Calculated properties

| crystal | space group | case | method | electron work function [eV] |
|---|---|---|---|---|
| ordered AlP$_{0.5}$As$_{0.5}$ | R$\bar{3}$m | (11$\bar{2}$0) facet, 9.1 Å film | r2SCAN | 4.80 |